Calculated properties

compound  method  remark  result
Langmuir–Hinshelwood step cyclo[CCHCH2CH(O)CHCH](a) + O(a) → cyclo[CCHCHCH(O)CHCH](a) + OH(a) over Ru(10-15)  harmonic transition-state theory on RPBE//rev-vdW-DF2  -  log10 of the forward rate coefficient in s⁻¹ per surface site at 200 °C, for unit coverages of the reactants -3.7; log10 of the forward rate coefficient in s⁻¹ per surface site at 300 °C, for unit coverages of the reactants -0.7; log10 of the forward rate coefficient in s⁻¹ per surface site at 400 °C, for unit coverages of the reactants 1.4; base-10 logarithm of the per-site reverse rate constant in s⁻¹ at 300 °C and unit coverages -3.3
the reaction SiH2* → SiH* + H* on Mo(321)  harmonic transition-state theory on RPBE//rev-vdW-DF2  the saddle is mainly another motion than the bond's breaking  log₁₀ of the forward rate constant k_f (s⁻¹) at 200 °C 10.7; log₁₀ of the forward rate constant k_f (s⁻¹) at 300 °C 11.1; log₁₀ of the forward rate constant k_f (s⁻¹) at 400 °C 11.4; base-10 logarithm of the per-site reverse rate constant in s⁻¹ at 300 °C and unit coverages 6.7